DFT results

| compound | case | theory | remark | result |
|---|---|---|---|---|
| an O vacancy near the interface of HfO2 on GaAs(110) | 4.2 Å into the amorphous HfO2 from interface 1, the upper (110) face of GaAs against HfO2, at a site bonded to 4 Hf | r2SCAN | one site in one model; one charge is only metastable; the glass itself may hold the carrier; includes a wider rearrangement of the stack; the same calculation in HSE06 missed its lab check | E_t − E_v (0/-1), GaAs 1.09 eV |
| O interstitial in the interfacial region of Al2O3 on Ga-terminated (001) GaAs | 6.2 Å into the amorphous Al2O3 from interface 1, the upper cation-terminated (001) face of GaAs against Al2O3, bonded to 1 Al + 1 O at charge 0, bonded to 3 Al at charge -2 | TASK | one site in one model; one charge is only metastable; the defect moves or rebonds away from this site; not converged with the cell's size; its depth differs with its charge; the same calculation in HSE06 missed its lab check | E_t − E_v (0/-2), GaAs -0.89 eV |